## amorphous InGaZnO4 with 6.9 OH per nm², band of the symmetric Si-Cl stretch of Cl bonded to Si (mixed with the skeletal bend at Si bonded to two Cl, O and Si; Si-Si stretch of Si bonded to three Cl and Si; the 3rd highest in wavenumber of 3 such; one mode per cell) at the reacting site after the step O-H* + Si2Cl6 → O-Si(SiCl3)Cl2* + HCl (SiCl3 = trichlorosilyl), 1.2 nm² cell
PBEsol results
remark: not checked against measurements; one small patch, and a learned potential made the glass; the product may have lower forms
IR intensity per cell with the field normal to the surface: 3.9 km/mol

## monoclinic HfO₂ (space group P2₁/c, monoclinic), scandium–lithium defect pair (Sc_Hf–Liᵢ), charge +1, spin 1/2, about C1 symmetry, nucleus: O with 3 Hf at 2.03 to 2.18 Å, 2.79 Å from the atom with the most spin
r2SCAN on HSE06 geometries results
net unpaired spin inside the atomic Voronoi polyhedron: 0.050 electrons

## amorphous SiOCN containing 11 atomic percent hydrogen (modeled as Si₄₀O₄₀N₁₈C₁₀H₁₄), reaction Si-N + H2S → Si-SH + H-N of one molecule with one Si-N bond, one representative 1.81 Å bond, attacked Si coordinated by 2 O and 2 N, leaving N by 3 Si at 106° and 127° to that bond
transition-state theory on r2SCAN+rVV10 results
remark: not checked against measurements; the glass is a bond-switching model; no tunnelling or back reaction
log10 of the pre-exponential factor in s⁻¹ at 900 °C, including the zero-point contribution: 11.7

## amorphous multicomponent oxide with In, Ga and Zn cations in a mole ratio of 1:1:4, O atom (of a hydroxyl; neighbours Zn at 2.07 Å (which has 5 O), In at 2.25 Å (4 O), In at 2.27 Å (6 O); H at 0.984 Å; 0.98 Å from the defect) at an O vacancy holding two H (charge +2; as one H on metal and a hydroxyl; the missing O was bonded to 2 In and 2 Zn; nearest metals In at 1.9 Å, Zn at 2.1 Å, Zn at 2.2 Å, Ga at 3.1 Å and In at 3.2 Å)
HSE06 ΔSCF on r2SCAN geometries results
remark: a learned potential made the glass; without the cell's charged background, about 0.2 eV higher per unit of positive charge
oxygen 1s core-level binding energy minus its mean value in the film without defects: 0.86 eV

## interstitial O near the interface of SiO2 on the polar faces of 4H-SiC (model 3), 0.7 Å into the amorphous SiO2 from interface 1, the Si face, (0001), of 4H-SiC against SiO2, bonded to 1 C + 1 Si at charge +2, bonded to 2 Si at charge -2
TASK results
remark: one site in one model; shallow levels aren't counted
stable charge state at the VBM of 4H-SiC: 2 e
thermodynamically stable charge state with the Fermi level at the 4H-SiC CBM: 0.00 e

## the reaction Co(Cp)* + H* → Co* + CpH* on Co/Si-terminated CoSi2(110)
rev-vdW-DF2 results
remark: this method missed its lab check; the saddle is only one stage's, and another may be higher; DFT didn't follow the whole path
energy barrier measured from the isolated adsorbed reactants: 0.93 eV

## NiAl (space group Pm-3m, cubic), W randomly substituted for Al, 2.8 defects per 100 lattice sites, i.e. 6% of the Al sublattice
PBEsol results
atomic RMSD from ideal lattice sites: 0.04 Å
largest principal strain against the perfect crystal at equal volume, in any cell, uncertain by up to 2 points: 0.3 %

## dissociation of adsorbed SiCl₃ into adsorbed SiCl₂ and Cl on Rh(100)
RPBE//rev-vdW-DF2 results
remark: not checked against measurements
ΔE_r (each adsorbed species calculated separately): -0.75 eV

## amorphous HfF₄, reaction Hf(NMe2)4* → Hf vacancy + Hf(NMe2)4(g) at a top Hf atom (originally bonded to 6 F), 1.39 nm² supercell
HSE06-D3(BJ)//r2SCAN+rVV10 results
remark: not checked against measurements; a state may be metastable; one site of one small amorphous model
energy cost of releasing the etch product from the surface into the gas phase: 2.56 eV

## an extra Ir atom in amorphous Y2O3, charge +3, mean over cells' lowest sites
r2SCAN results
remark: a learned potential made the glass
q_Bader(Ir): 1.19 e
total magnetization: 1 μ_B

## a regular As-As bond with added O near the interface of Al2O3 on As-terminated In0.5Ga0.5As(001), 1.2 Å into the In0.5Ga0.5As from interface 1, the upper As-terminated (001) face of In0.5Ga0.5As against Al2O3
HISS results
remark: one site in one model; one charge is only metastable; the passivant doesn't stay bonded at the defect; the defect moves or rebonds away from this site; a nearby site is lower; a lower state of another sort isn't counted; includes a wider rearrangement of the stack; the same calculation in HSE06 missed its lab check
Fermi level position above the In₀.₅Ga₀.₅As VBM where the stable charge state changes between -1 and -2: -0.84 eV

## rhombohedral LaAlO₃, molybdenum dopant on an aluminum site (Mo_Al)
DD-RSH-CAM results
remark: less sure for a partly filled d or f shell; r2SCAN misplaces the host's 4f levels; the host's gap may be too wide
(2+/3+) thermodynamic transition level above the valence band edge: 2.52 eV
(2+/3+) thermodynamic transition level below the conduction band edge: 3.90 eV
(+/2+) thermodynamic transition level above the valence band edge: 3.16 eV
(+/2+) thermodynamic transition level below the conduction band edge: 3.26 eV
(0/+) thermodynamic transition level above the valence band edge: 3.83 eV
(0/+) thermodynamic transition level below the conduction band edge: 2.59 eV

## hydroxylated (101) surface of α-cristobalite SiO₂, 4.9 OH nm⁻², all single silanols, reaction CoCp(CO)2 → Co(C5H5)(CO)* + CO (neutral ligand's displacement), 1.63 nm² supercell
HSE06-D3(BJ)//r2SCAN+rVV10 results
remark: not checked against measurements
barrier height referenced to the adsorbed state: 1.81 eV
relative energy of the transition state (zero = separated reactants): 1.01 eV
reverse reaction barrier relative to the adsorbed product state: 0.05 eV
overall kinetic barrier for reaction and desorption (largest cumulative climb between any state and a later one): 1.97 eV

## α-AlF₃(01-12), 5c site, ligand transfer F* + SiBr4 → Br* + SiFBr3, which hands Br to a top Al atom (originally bonded to 5 F), 1.92 nm² supercell
ωB97M-V//r2SCAN+rVV10 results
remark: not checked against measurements
energy of adsorption before the reaction step (negative if bound): -0.69 eV
ΔE_rxn (separated reactants → adsorbed products, before desorption): -0.56 eV

## ordered Mg₀.₅Zn₀.₅Se (space group P-4m2, tetragonal), iodine dopant on a selenium site (I_Se), ordered alloy
DD-RSH-CAM + a hydrogenic model with r2SCAN's band mass results
remark: this method missed its lab check
(0/+) thermodynamic transition level above the valence band edge: 3.71 eV
(0/+) thermodynamic transition level below the conduction band edge: 0.04 eV

## wurtzite GaN (space group P63mc), B on Ga's site next to In on Ga's site, charge 0, C1 symmetry, local vibrational mode: the 3rd highest of 7 found about its light atoms
RPBE at r2SCAN's lattice results
remark: the defect has a further local mode, which wasn't calculated; may lie within the host's longitudinal optical band
harmonic vibrational frequency: 751 cm⁻¹

## amorphous indium-gallium oxide (2:1 In:Ga), Ga atom (bonded to 5 O; 2.50 Å from the defect) at two interstitial H from a split H2 (charge 0; as one H on metal and a hydroxyl; the metals nearest to either H are In at 1.7 Å, Ga at 2.5 Å, In at 2.7 Å, In at 2.8 Å and In at 3.0 Å)
HSE06 on r2SCAN geometries results
remark: such values missed their lab check; a learned potential made the glass
quadrupole interaction constant C_Q of the ⁷¹Ga nucleus: 19.2 MHz

## 4H-SiC (space group P63mc), Mg on Si's site next to a vacancy of Si, on the hexagonal site of Si and the quasi-cubic site of Si, net spin 2 μB at charge -2 and 3 μB at charge -3
HISS results
remark: the same atoms are lower as another defect; the spin is unsure; may be a broken-symmetry spin state; the pair isn't bound at some charges; this method missed its lab check
(3-/2-) thermodynamic transition level above the valence band edge: 2.59 eV
(3-/2-) thermodynamic transition level below the conduction band edge: 1.09 eV

## amorphous In-Ga-Zn oxide (In:Ga:Zn = 2:3:1), O atom (bonded to 2 In and 1 Ga at 1.83 to 2.18 Å), defect-free, quenched sample 5
LAK on r2SCAN geometries results
remark: such values missed their lab check; a learned potential made the glass
C_Q(¹⁷O): 3.78 MHz

## initially clean Cu(110) surface with Cl at a coverage of 16.7 × 10¹⁴ cm⁻², recoil ejection of Cl from the surface, outward normal impulse on the chlorine atom, bound to the surface via 2 copper neighbors and recessed 2.61 Å from the highest atom, recoil energy 5.866 eV, one trajectory in a 0.72 nm² cell at 0 K
r2SCAN molecular dynamics results
local magnetic moment in the atomic spheres of the Cl at 77.76 fs: 0.00 μ_B
local magnetic moment in the atomic spheres of the Cl at 91.66 fs: 0.00 μ_B
local magnetic moment in the atomic spheres of the Cl at 110.13 fs: 0.35 μ_B
local magnetic moment in the atomic spheres of the Cl at 130.1 fs: 0.41 μ_B
local magnetic moment in the atomic spheres of the Cl at 147.74 fs: 0.41 μ_B

## clean Mo(110), band of the rock of CH3 bonded to C (mixed with the wag of CH2 bonded to C and three Mo; C-C stretch of CH3 bonded to C; the higher in wavenumber of 2 such; one mode per cell) at the reacting site before the step Et* + H* → C2H6 (earlier: C2H6 dissociates at a bond to H), 1.1 nm² surface cell
rev-vdW-DF2 results
remark: not checked against measurements
IR intensity per cell with the field normal to the surface: 0.0 km/mol

## one excess Mn atom in organosilicate low-k dielectric (SiCOH) with 1/4 of bridges as CH₂, charge state +1, E_F at midgap, averaged over the lowest-energy site of each cell
r2SCAN results
remark: not checked against measurements; the glass is a bond-switching model
solution energy relative to bulk Mn: 2.52 eV
solution energy (atomic Mn reference): -0.71 eV

## NbB₂ (space group P6/mmm, hexagonal), oxygen in an interstitial position (Oᵢ), ground-state configuration, O adjacent to 2 B
r2SCAN results
remark: the real crystal is probably full of vacancies, unlike this ideal one; rough, from a coarse k-mesh
defect relaxation volume: 12.8 Å3

## interstitial O atom near the interface of a SiO₂ layer on Si(110), 4.8 Å from interface 1 in a-SiO₂, bonded to 2 Si for q = 0 and to 2 Si for q = -2
HISS results
remark: one site in one model; the defect moves or rebonds away from this site; not converged with the cell's size; its depth differs with its charge; the same calculation in HSE06 missed its lab check
effective correlation energy U_eff at charge state -1: -1.72 eV

## amorphous Ga₂O₃, Ga atom (bonded to 6 O; 3.80 Å from the defect) at an O vacancy holding one H (charge +1; as H on metal; the missing O was bonded to 3 Ga; nearest metals Ga at 2.0 Å, Ga at 2.0 Å, Ga at 2.2 Å, Ga at 3.1 Å and Ga at 3.3 Å)
HSE06 on r2SCAN geometries results
remark: such values missed their lab check; a learned potential made the glass; the sign means little, as η is near 1
quadrupole interaction constant C_Q of the ⁷¹Ga nucleus: 7.8 MHz

## clean Co(0001), surface Co atom (bonded to 9 Co, and to N of the adsorbate; 0.1 Å above the adsorbate-free surface's top heavy atom; one of 3 alike) beside the adsorbed product of the step NMe2* → NMe* + CH3* (earlier: NMe2 is adsorbed alone), θ = 1.19 nm⁻²
r2SCAN ΔSCF on r2SCAN+rVV10 geometries results
remark: its lab check passed, but had no case like this; its calibration, in a metal, may not carry over; the product may have lower forms; about the mean of a spin-split line
binding energy of the Co 2p3/2 photoemission line (zero at the Fermi level, calibrated using one measured line): 778.43 eV

## free-standing HfO₂ slab (parent phase: polar orthorhombic Pca21, orientation: (010), cation layers: 6), polar axis c, 2×1 cell, bare, doped with 2 Gd for Hf and 1 O vacancy per 53 Å² cell, dopants in the outermost cation layer at the face with the higher vacuum level before doping
PBEsol on r2SCAN+rVV10 geometries results
remark: not checked against measurements
dopant solution energy (bixbyite Gd₂O₃ consumed, monoclinic HfO₂ formed): -0.189 eV per Gd
change in the vacuum-level step ΔE_vac due to doping (high-E_vac minus low-E_vac surface, labeled before doping): -1.74 eV

## ordered Hf₀.₅Zr₀.₅O₂ (space group Pc, monoclinic), aluminum–nitrogen defect pair (Al_Zr–N_O), polar orthorhombic phase, Hf and Zr in alternate (001) planes, charge -1, spin 1/2, on the O site with 1 Hf and 2 Zr at a mean 2.11 Å, about C1 symmetry, nucleus: O with 2 Hf at 2.05 to 2.12 Å and 1 Zr at 2.16 Å, 2.88 Å from the atom with the most spin
HSE06 results
smallest-magnitude principal value of the ¹⁷O hyperfine tensor: -4.25 MHz
¹⁷O HFC principal value A_ii (second largest in magnitude): -4.34 MHz
¹⁷O A-tensor eigenvalue of largest magnitude: -14.2 MHz
core-polarisation term of the isotropic ¹⁷O HFCC: 2.48 MHz

## amorphous multicomponent oxide with In, Ga and Zn cations in a mole ratio of 1:3:6, O atom (bonded to 2 Ga and 1 Zn; 2.94 Å from the defect) at an O vacancy (charge +2; the missing O was bonded to 1 Ga and 3 Zn; nearest metals Zn at 2.0 Å, Zn at 2.1 Å, Zn at 2.1 Å, Ga at 2.5 Å and Zn at 3.2 Å)
HSE06 on r2SCAN geometries results
remark: such values missed their lab check; a learned potential made the glass
C_Q(¹⁷O): 6.83 MHz

## amorphous indium-zinc oxide (1:3 In:Zn), H atom (neighbours Zn at 1.64 Å (which has 3 O), In at 2.07 Å (5 O); nearest O at 2.49 and 2.58 Å) at an O vacancy holding one H (charge -1; as H on metal; the missing O was bonded to 2 In and 2 Zn; nearest metals Zn at 1.9 Å, In at 1.9 Å, Zn at 2.1 Å, In at 2.4 Å and Zn at 2.7 Å)
LAK on r2SCAN geometries results
remark: such values missed their lab check, which had only other elements; a learned potential made the glass; it may ionize in a larger cell; metals trap two of the electrons, and in HSE06 such forms are almost never as stable as charge +1
electric quadrupole coupling constant C_Q of the ²H nucleus: 0.069 MHz
EFG asymmetry parameter η: 0.07

## amorphous Al₂O₃ capped with amorphous HfO₂, O atom (bonded to 2 Al at 1.78 to 1.79 Å and 1 Hf at 2.04 Å; 3.3 Å from the defect's centre; 1.0 Å into the amorphous Al2O3 from the interface) at interstitial H (charge +1; 0.6 Å into the amorphous HfO2 from the interface) in a stack
PBEsol ΔSCF on HSE06 geometries results
remark: atoms' shifts narrowly missed their lab check; one small model of the interface; includes a wider rearrangement of the stack
O 1s core-level shift with respect to the mean binding energy in the interior of a-Al₂O₃ without the defect: 0.73 eV
ΔE_init(O 1s) relative to the mean binding energy inside defect-free a-Al₂O₃: 0.85 eV
total minus initial-state O 1s BE shift, both measured from the mean line inside the amorphous Al₂O₃ with the defect absent: -0.12 eV

## Sn-substituted BP (F-43m, B-site dopant fraction 6.25%, dopant concentration 2.7×10²¹ cm⁻³), neutral dopants in a periodic supercell, undoped r2SCAN lattice parameters, without SOC
r2SCAN results
remark: not checked against measurements; the Fermi level is uncertain
Fermi energy E_F above the conduction-band minimum (CBM): 0.479 eV